[harmonic transition-state theory on r²SCAN+rVV10//rev-vdW-DF2] the reaction AlHI2* → AlHI* + I* on Mo(110) (remark: the same calculation in rev-vdW-DF2 missed its lab check on barriers): reactive sticking coefficient at 300 °C (log10) = 0.0